Calculated properties

compound, symmetry, method, remark, top optical phonon [cm-1]
ordered In0.6Ga0.2Al0.2As, Cm, r²SCAN, without LO-TO splitting, 344
LaPdCuZn, R3m, GGA-PBEsol, without LO-TO splitting, 206